Calculations on Zr on Ga's site in zinc-blende GaP [F-43m] (charge -1, spin 1, about Td symmetry, nucleus: Ga with 4 P at 2.36 Å, 6.69 Å from the atom with the most spin, mean of 12 alike) with DFT-HSE06 yield a site spin magnetisation (Voronoi-cell integration) of 0.001 electrons. With r2SCAN on HSE06 geometries, we obtain for Be on Al's site next to interstitial H in wurtzite AlN [P63mc] (charge -1, spin 1/2, about Cs symmetry, nucleus: Al with 4 N at 1.90 to 1.92 Å and 1 H at 2.05 Å, 2.05 Å from the atom with the most spin) (remark: this charge is never the stable one) a site spin magnetisation (Voronoi-cell integration) of 0.005 electrons. With PBEsol on HSE06 geometries, we obtain for a Pt–Se defect pair (Pt_Si–Se_Si) in diamond cubic silicon (charge 0, spin 1, about C3v symmetry, nucleus: Pt with 3 Si at 2.31 to 2.32 Å and 1 Se at 2.50 Å, part of the defect and with the most spin) (remark: the ground state is unsure; a mean over unlike nuclei or directions; not a gapped ground state in this method; sensitive to the k-mesh) a site spin magnetisation (Voronoi-cell integration) of 0.198 electrons. With PBEsol on HSE06 geometries, we obtain for Cr replacing Ti (Cr_Ti) in rutile titanium dioxide (charge +1, spin 1/2, about C1 symmetry, nucleus: Ti with 6 O at 1.90 to 2.01 Å, 2.94 Å from the atom with the most spin) a site spin magnetisation (Voronoi-cell integration) of 0.009 electrons. With r2SCAN on HSE06 geometries, we obtain for Cr replacing Ga (Cr_Ga) in zinc-blende gallium arsenide [F-43m] (charge 0, spin 3/2, about C3v symmetry, nucleus: Cr with 4 As at 2.46 to 2.47 Å, part of the defect and with the most spin) a site spin magnetisation (Voronoi-cell integration) of 3.418 electrons. Calculations on a vacancy–vacancy defect pair (V_O–V_Y) in cubic yttrium oxide (charge 0, spin 1/2, on the Y site with 6 O at a mean 2.28 Å, about C1 symmetry, nucleus: Y with 6 O at 2.12 to 2.39 Å, 2.39 Å from the atom with the most spin) with DD-PBE0 on HSE06 geometries (remark: this charge is never the stable one) yield a site spin magnetisation (Voronoi-cell integration) of -0.006 electrons. With PBEsol on HSE06 geometries, we obtain for a Sn–Cu defect pair (Sn_Hf–Cuᵢ) in monoclinic hafnium oxide [P2₁/c] (charge +2, spin 1/2, about C1 symmetry, nucleus: Sn with 7 O at 2.03 to 2.37 Å and 1 Cu at 2.53 Å, part of the defect, 2.53 Å from the atom with the most spin) a site spin magnetisation (Voronoi-cell integration) of -0.002 electrons. With DD-PBE0 on HSE06 geometries, we obtain for Fe replacing In (Fe_In) in zinc-blende indium phosphide [F-43m] (charge -1, spin 2, about D2d symmetry, nucleus: Fe with 4 P at 2.43 Å, part of the defect and with the most spin) a site spin magnetisation (Voronoi-cell integration) of 3.502 electrons. With DFT-HSE06, we obtain for a B–F defect pair (B_Si–F_O) in hafnium silicate [I4₁/amd] (charge +1, spin 1/2, about Cs symmetry, nucleus: Hf with 8 O at 2.10 to 2.31 Å, 4.01 Å from the atom with the most spin) a site spin magnetisation (Voronoi-cell integration) of 0.001 electrons and an atomic d spin population ρd (PAW sphere) of 0.001 electrons. With DD-PBE0 on HSE06 geometries, we obtain for Zr replacing La (Zr_La) in hexagonal lanthanum oxide [P-3m1] (charge 0, spin 1/2, about Cs symmetry, nucleus: Zr with 5 O at 2.06 to 2.17 Å, part of the defect and with the most spin) (remark: this charge is never the stable one) a site spin magnetisation (Voronoi-cell integration) of 0.313 electrons. Calculations on Cl on O's site next to interstitial F in monoclinic ZrO2 [P21/c] (charge -1, spin 1/2, on the O site with 3 Zr at a mean 2.09 Å, about C1 symmetry, nucleus: Zr with 7 O at 2.06 to 2.28 Å, 3.16 Å from the atom with the most spin) with DFT-HSE06 yield a site spin magnetisation (Voronoi-cell integration) of 0.134 electrons, a spin-up minus spin-down s occupation in the atom's PAW sphere of 0.009 electrons, a local p-channel spin population (PAW-sphere projection) of 0.001 electrons, an atomic d spin population ρd (PAW sphere) of 0.094 electrons and an atomic f spin population ρf (PAW sphere) of 0.001 electrons. With r2SCAN on HSE06 geometries, we obtain for a Mg–Mg defect pair (Mg_Si–Mg_Si) in low quartz (silica) (charge -1, spin 1/2, about C1 symmetry, nucleus: Si with 4 O at 1.60 to 1.70 Å, 2.63 Å from the atom with the most spin) a site spin magnetisation (Voronoi-cell integration) of 0.002 electrons. With DD-PBE0 on HSE06 geometries, we obtain for Re on Al's site in α-Al2O3 [R-3c] (charge -1, spin 1/2, about C1 symmetry, nucleus: Re with 6 O at 2.08 to 2.13 Å, part of the defect and with the most spin) a site spin magnetisation (Voronoi-cell integration) of 0.784 electrons. With DFT-HSE06, we obtain for Ni replacing Si (Ni_Si) in sinoite (disilicon dinitride oxide) (charge 0, spin 2, about C1 symmetry, nucleus: Ni with 1 O at 1.77 Å and 3 N at 1.84 to 1.90 Å, part of the defect and with the most spin) a site spin magnetisation (Voronoi-cell integration) of 2.040 electrons, a spin-up minus spin-down s occupation in the atom's PAW sphere of -0.002 electrons, a local p-channel spin population (PAW-sphere projection) of 0.040 electrons and an atomic d spin population ρd (PAW sphere) of 1.944 electrons. With DFT-HSE06, we obtain for Ti on Hf's site next to Y on Zr's site in HfZrO4 [Pc] (polar orthorhombic phase, Hf and Zr in alternate (001) planes, charge 0, spin 1/2, about C1 symmetry, nucleus: Y with 8 O at 2.16 to 3.02 Å, part of the defect, 2.38 Å from the atom with the most spin) (remark: a lower, rearranged state exists) a site spin magnetisation (Voronoi-cell integration) of -0.001 electrons and an atomic d spin population ρd (PAW sphere) of -0.002 electrons. Calculations on Si on C's site next to interstitial F in 4H-SiC [P63mc] (4H polytype, charge 0, spin 1/2, on the hexagonal site of C, about Cs symmetry, nucleus: Si with 3 C at 1.87 to 1.88 Å and 1 Si at 2.18 Å, 2.18 Å from the atom with the most spin, mean of 2 alike) with PBEsol on HSE06 geometries (remark: this charge is never the stable one) yield a site spin magnetisation (Voronoi-cell integration) of 0.019 electrons.